Computed values

formula & space group & theory & volume by a learned potential, on a structure that it relaxed and DFT didn't [Å³ per atom] & formation energy by a learned potential, on a structure that it relaxed and DFT didn't [eV per atom] & energy above rivals by a learned potential, on a structure that it relaxed and DFT didn't [meV per atom] \\
\hline
Al$_{3}$Sr$_{3}$N$_{5}$ & P$\bar{1}$ & a learned potential, on a structure that the potential relaxed and DFT didn't & 14.52 & -1.260 & -2 \\